Calculated properties

polar orthorhombic (Pca21) Hf0.5Zr0.5O2 with Y on 6.25% of the cation sites and F on 3.12% of the anion sites, zero external stress, single Hf15Zr15Y2O62F2 SQS cell, concerted ferroelectric switching via tetragonal geometry; PBEsol (remark: the same calculation in r2SCAN+rVV10 missed its lab check; real films switch at far lower fields); intrinsic coercive field from the maximum slope of the switching path, forward 12.6 MV/cm; Ec,int from the path's maximum slope, backward direction 11.9 MV/cm
low-density a-InGaZnO4 (ρ = 4.75 g/cm³), Ga atom (neighbours O at 1.85, 1.91 and 1.96 Å; H at 1.54 Å; nearest metal Zn at 3.19 Å; 1.54 Å from the defect) at interstitial H (charge -1; as H on metal; nearest metals Ga at 1.5 Å, Ga at 3.6 Å, Ga at 3.6 Å and Zn at 3.9 Å); HSE06 on r²SCAN geometries (remark: such values missed their lab check; a learned potential made the glass; usually not the lowest form at this charge); quadrupole interaction constant C_Q of the ⁷¹Ga nucleus -32.8 MHz; ηQ 0.34
amorphous SiO2 surface bearing 4.1 OH groups per nm², reaction Ru(chd)(CO)3 → Ru(chd)(CO)2* + CO (Ru(chd)(CO)3 = tricarbonyl(1,3-cyclohexadiene)ruthenium) at a full inhibitor layer of (dimethylamino)trimethylsilane (bound by SiMe3(NMe2) + H* → SiC3H9* + C2H7N; 2.8 per nm²), 1.45 nm² supercell, gas pressure 10 Pa; transition-state theory on r²SCAN+rVV10 (remark: not checked against measurements; from a constrained structure, not a true saddle; one patch of a glass that a learned potential made; the slab has a lower form; with estimated vibrations); Arrhenius Ea of the reaction from the adsorbed state at 250 °C 2.16 eV; log10(A / s⁻¹) for the reaction from the adsorbed state at 250 °C 13.9; log10 of the forward rate constant from the adsorbed state (s⁻¹) at 250 °C -6.9; log10 of the reaction probability at 250 °C -20.7
CuAu-ordered Ga0.5Al0.5As in P-4m2, No. 115, Hf_Ga, ordered alloy; DD-RSH-CAM (remark: spin-orbit coupling matters here, and is left out; less sure for a partly filled d or f shell; this method missed its lab check); (+/0) CTL above the VBM 1.51 eV; (+/0) CTL below the CBM 0.52 eV